Calculated properties

DFT-r2SCAN gives the (001) surface plane of rocksalt SnSe [Fm3̄m, No. 225] (15.1 Å film) (remark: doubtful: it includes the strain energy of another functional's geometry) an E_surf of 0.2 J m⁻².
DFT-PBEsol predicts that the (11-20) surface of Ga4P2AsSb [R3m] (4.0 Å film) has an E_surf of 0.5 J m⁻².
DFT-PBE gives the (010) surface plane of Nb₆AsP₅ [Imm2, No. 44] (5.0 Å film) (remark: doubtful: it includes the strain energy of another functional's geometry) an E_surf of 2.8 J m⁻².
PET-OMAD-S (machine-learned potential) predicts that the (010) surface plane of HfWO₄ [Cmmm, No. 65] (3.5 Å film) has an E_surf of 1.3 J m⁻².
DFT-r2SCAN predicts that the (101̄0) surface plane of MgPdO₂ [R3̄m, No. 166] (5.3 Å film) (remark: doubtful: it includes the strain energy of another functional's geometry) has an E_surf of 0.9 J m⁻².
DFT-PBE gives the (110) surface plane of KHg₂ [Imma, No. 74] (6.7 Å film) an E_surf of 0.2 J m⁻².
EAM (force field) predicts that the (112̄0) surface plane of FePtNi₂ [P6̄m2, No. 187] (7.9 Å film) has an E_surf of 2.2 J m⁻².
SevenNet-l3i5 (machine-learned potential) gives the (112̄0) surface plane of ordered ZnSe₀.₅Te₀.₅ [R3m, No. 160] (6.3 Å film) an E_surf of 0.3 J m⁻².